Crystal & Space group & Functional & Result \\
\hline
rhombohedral Mg$_2$Zr$_2$C & R-3m & r2SCAN & shortest Zr–C bond length 2.29 Å; shortest Mg–Mg distance 3.23 Å \\
triclinic Co$_3$F$_8$·2H$_2$O & P-1 & r2SCAN+U & shortest O–H bond length 0.97 Å; shortest H–F bond length 1.72 Å; shortest Co–F bond length 1.86 Å; shortest Co–O bond length 2.02 Å \\